Simulation summary

- HfGeO4 [C2/m]: r²SCAN+D3(BJ)-ATM computed band gap 4.28 eV